Task: estimate the DFT-r2SCAN result for Mg2CdSe2Te (No. 36) (-3% uniaxial deformation along [100], cell otherwise fixed) (remark: without LO-TO splitting).
Answer: highest optical phonon frequency at Γ 302 cm^-1

Q: What does DFT-PBEsol give for BaAl2Se2Te2 (No. 66) (uniaxial [100] strain of +2%) (remark: without LO-TO splitting)?
A: The highest optical phonon frequency at Γ is 386 cm^-1.

Task: estimate the DFT-r2SCAN result for Mg2SnS3O (No. 8) (remark: without LO-TO splitting).
Answer: highest optical phonon frequency at Γ 572 cm^-1

Q: What does DFT (LDA) give for CuSnAsTe (No. 160) (remark: without LO-TO splitting)?
A: The highest optical phonon frequency at Γ is 237 cm^-1.